- PbHgSTe (P3m1): PET-OMat-S (machine-learned potential) V/N 35.9 Å^3/atom
- forsterite (dimagnesium silicate) (Pnma): TPSS calculated VBM–CBM gap 4.94 eV; vs measured: band gap 8.8 eV (forsterite, olivine, approximate)
- AlBN2 (P-3m1), P = 4.5 GPa: revPBE+D3(BJ) V/N 10.4 Å^3/atom
- Cs2FCl (R-3m): r²SCAN+D3(BJ) (remark: doubtful: it includes the strain energy of another functional's geometry) formation energy -2.57 eV per atom